According to r²SCAN, amorphous Fe86B14 (remark: a learned potential made the glass; this method failed its lab check) has a vibrational thermal conductivity κ_vib (300 K) of 0.97 W/(m·K).